Simulation summary

BiGeY (Cmcm) by WC -> density of states within about 0.2 eV of the Fermi level 0.377 states/eV per atom
HfN2Zr (Pmma) by r2SCAN -> density of states within about 0.2 eV of the Fermi level 0.263 states/eV per atom
Ag2Au3 (C2/m), under 8 GPa by LDA -> density of states within about 0.2 eV of the Fermi level 0.264 states/eV per atom
CLaMgTi2 (P4/mmm) by LDA -> density of states within about 0.2 eV of the Fermi level 1.278 states/eV per atom
BaPt2As (I-42d) by optB88-vdW (remark: doubtful) -> density of states within about 0.2 eV of the Fermi level 0.314 states/eV per atom
CSn3Ta (Pm-3m) by LDA -> density of states within about 0.2 eV of the Fermi level 0.902 states/eV per atom
TaSi3C4 (R3m) by LAK -> density of states within about 0.2 eV of the Fermi level 0.296 states/eV per atom
PtRh2Ru (I-4m2) by r2SCAN -> density of states within about 0.2 eV of the Fermi level 1.169 states/eV per atom, mean Fermi velocity 4.613 10⁵ m/s